{"formula": "Al2 Co1 Fe1", "sg": "#123", "case": "P4/mmm order with 67% unlike pairs", "xc": "DFT (PBEsol)", "energy measured from that of the P4/mmm ordering with an unlike-pair fraction of 33% [meV atom⁻¹]": -3.405}
{"formula": "Zr2MnCu", "sg": "Immm", "xc": "optB88-vdW", "remark": "doubtful: it includes the strain energy of another functional's geometry", "energy measured from that of the P4/mmm ordering with an unlike-pair fraction of 33% [meV atom⁻¹]": 20.64}